Simulation summary

NaLaHfTiO6 (space group F-43m) / PBEsol (remark: doubtful) / effective mass of electrons 0.60 m₀
WNi (space group P4/mmm), (001) in-plane biaxial strain of -0.8% / r²SCAN / theoretical band gap Eg 0.00 eV